Computed values

Q: What does r2SCAN-D4//ωB97X-D3(BJ) give for the homogeneous gas-phase protolytic reaction between YCl3 and H2O2 producing Y(OOH)Cl2 and HCl (remark: the same calculation in ωB97M-V missed its lab check on transition metals' reaction enthalpies)?
A: The reaction enthalpy at 298 K is -1.4 kJ/mol.

Q: What does PBEsol on r2SCAN geometries give for a Bi_N center in hexagonal TaN (P-6m2) (element-rich limits at μi = μi(pure element) or where a vacancy formation energy reaches zero, other compounds neglected) (remark: not checked against measurements)?
A: The solution energy (Ta-rich, Bi from bulk Bi) is 11.08 eV and the solution energy (N-rich, Bi from bulk Bi) is 13.75 eV.

Q: What does r2SCAN+rVV10 give for Ca+Ge co-substituted GaN in the zinc blende structure (cation site fractions: Ca 12.5%, Ge 12.5%) (0 GPa, Ga36Ca6Ge6N48 quasirandom supercell, single configuration)?
A: The volume per cation site is 23.87 Å³.

Task: estimate the RPBE on r2SCAN+rVV10 geometries result for ferroelectric orthorhombic (Pca2_1) Hf0.5Zr0.5O2(001) sandwiched between short-circuited Co-terminated CoSi2(001) electrodes (thickness 8 cation planes, ordered alloy, CoSi2 (fluorite structure) strained to the film, abrupt single-domain model, P relative to cubic fluorite) (remark: the same calculation in HSE06 missed its lab check; the electrode is strained by up to 5.1%).
Answer: electron barrier (interface that the polarization points away from) 1.26 eV and hole barrier (interface that the polarization points toward) 1.41 eV

Q: What does r2SCAN with a full core hole give for an O atom (neighbours Ga at 1.83 Å (which has 4 O), Ga at 1.94 Å (5 O), Ga at 2.00 Å (5 O)) in amorphous Ga-Zn-O with Ga:Zn = 1:1 (sample 1, generated by quenching, no defect introduced, smeared by 1 eV, energy axis anchored to the peak position measured for ZnO) (remark: such values missed their lab check; a learned potential made the glass)?
A: The onset of the O K-edge absorption (where the cross-section reaches 0.25 Mb) is 532.46 eV, the centroid of the O K-edge absorption (over 528 to 548 eV) is 539.11 eV, the peak energy of the O K-edge absorption (1st of 3 peaks) is 534.1 eV, the peak energy of the O K-edge absorption (2nd of 3 peaks) is 541.3 eV and the peak energy of the O K-edge absorption (3rd of 3 peaks) is 546.9 eV.

Task: estimate the r2SCAN result for Sc at the Mo(001)/TiN(001) coincidence interface (solute replacing Mo, d = 2.9 Å from the interface plane, solute density 1/0.79 nm⁻², coincidence cell 8:9, twist 45°, ε(TiN) = -0.7%, -0.7%) (remark: not checked against measurements; an idealized interface, with no sites tried inside the TiN).
Answer: segregation energy from a substitutional site in bulk Mo (negative if bound) 0.00 eV

Task: estimate the PBEsol result for the band of the O-H stretch of hydrogen-bonded OH bonded to two Al (the higher in wavenumber of 2 such; one mode per cell) at the reacting site after the step O-H* + HfCl4 → O-HfCl3* + HCl on amorphous Al2O3 with a surface OH density of 7.2 nm⁻² (lateral cell size 1.1 nm²) (remark: such values missed their lab check in r2SCAN+rVV10; one small patch, and a learned potential made the glass; other bonds also changed, which the equation doesn't show; the product may have lower forms).
Answer: harmonic wavenumber 3231 cm-1

Q: What does r2SCAN+rVV10 give for GaAs(110) (initially clean) + 4.4 HCl(ads) per nm² (lateral cell area of 1.35 nm²) (remark: this method missed its lab check on level shifts)?
A: The shift of the vacuum level from the unmodified surface (against the potential deep in the slab) is 1.03 eV.

Q: What does PBEsol on rescaled r2SCAN geometries give for cleavage through a sheet of Rh on Ir sites in the (111) plane of Ir (Fm-3m) (3.91 Rh per nm² or 1 per 4 primitive cells of the plane, neutral cell, cut between atomic planes 2.22 Å apart) (remark: not checked against measurements)?
A: The change in the rigid work of separation per Rh atom (from the pure crystal's) is 0.02 eV, the peak traction (in rigid separation, estimated at r2SCAN's peak opening) is 44.2 GPa and the relative change in the peak traction (from the pure crystal's, estimated at r2SCAN's peak opening) is -1.2 %.

Task: estimate the r2SCAN result for a Pt_i center in cubic Cu2O (Pn-3m).
Answer: distance from the Pt atom to its nearest neighbour, O (charge 0) 2.05 Å

Task: estimate the RPBE//rev-vdW-DF2 result for SiCl4 adsorbed on Si-terminated CoSi2(111) precovered with 0.7 iPr-dad per nm² (1.49 nm² cell, iPr-dad: 1,4-diisopropyl-1,4-diazabutadiene) (remark: the same calculation in rev-vdW-DF2 missed its lab check on clean surfaces; the clean surface's cell may differ in width).
Answer: change in adsorption energy from the clean surface (positive if weaker) 0.03 eV

Task: estimate the r2SCAN+rVV10 result for substitutionally doped TiO2 (α-PbO2 prototype, 16 formula units) with Bi occupying 1 of the Ti sites and F occupying 1 of the O sites (relaxed to zero stress, lowest-energy configuration sampled) (remark: this method missed its lab check; the rutile cell can't hold a distortion that may lower it; these methods wrongly put other TiO2 phases below rutile; the α-PbO2-type cell's phonons weren't tested).
Answer: energy relative to the rutile phase -36.5 meV per formula unit

Task: estimate the DD-r2SCAN result for an Ir_Ti center in rutile TiO2 (P4_2/mnm) (total magnetic moment 1 μB for q = 0 and 0 μB for q = -1) (remark: depends on the cell's size; such values missed their lab check).
Answer: emission width at 0 K (electron capture at charge 0) 0.45 eV

Q: What does ωB97X-D3(BJ) give for the metathesis reaction ScBr3 + Ga(CH3)3 → Sc(CH3)Br2 + Ga(CH3)2Br in the gas phase?
A: The reaction entropy at 298 K and 1 bar is 25.0 J/(mol K) and the zero-point contribution to the reaction enthalpy is -3.5 kJ/mol.

Q: What does r2SCAN+rVV10//rev-vdW-DF2 give for RhF4 adsorbed on Al/Rh-terminated RhAl(110) precovered with 7.9 C per nm² (1.01 nm² cell) (remark: the same calculation in rev-vdW-DF2 missed its lab check on clean surfaces; the surface itself rearranges; the layer rearranges into a lower form than its reference; the layer has a lower arrangement that the search missed; may include a further rebuilding of the surface; the layer is metastable)?
A: The adsorption energy (negative if bound) is -9.59 eV and the change in adsorption energy from the clean surface (positive if weaker) is -2.75 eV.

Q: What does rev-vdW-DF2//r2SCAN+rVV10 give for the reaction SiH2CH3* → SiH2* + CH3* (decomposition of an adsorbed fragment; the group's CH3 moves to a surface Si atom that is two bonds from its site, and its Si atom bonds to a surface Si atom that is bonded to its site) at two neighbouring rebonded atoms at a step's foot (Si-SiH2CH3 and Si-H) on otherwise bare Si(001)-2×1 surface with rebonded SB-type steps (4.73 nm² slab cell) (remark: r2SCAN+rVV10 missed its lab check on barriers; a bare dimer is flat rather than buckled in some state; its electronic state is in doubt; the steps were kept buckled, though a level form with spins is lower in some methods)?
A: The activation barrier is 1.05 eV and the reverse barrier is 1.74 eV.